tantalum [Im-3m], H in an interstitial position, most stable site, H next to 4 Ta by DFT (r2SCAN) => d_min(H-Ta) 1.92 angstrom, shortest distance from H to any Ta site of the undistorted host lattice 1.85 angstrom